## low-density a-InGaZnO4 model with ρ = 5.53 g·cm⁻³, O atom (bonded to 2 Ga and 1 Zn; 3.16 Å from the defect) at an O vacancy (charge +2; the missing O was bonded to 1 In, 1 Ga and 2 Zn; nearest metals Ga at 2.4 Å, In at 2.5 Å, Zn at 2.5 Å, Zn at 2.8 Å and Ga at 3.2 Å)
LAK on r2SCAN geometries results
remark: such values missed their lab check; a learned potential made the glass
quadrupole coupling C_Q of ¹⁷O: 5.08 MHz